DFT results

r²SCAN+rVV10 predicts that La$_{2}$Te (Cmcm) has a daylight transmittance of a 10 nm film of 45 %, a hyperbolic bandwidth of 0.00 eV and an avg. Im ε$_{inter}$ for λ from 800 to 2500 nm of 32.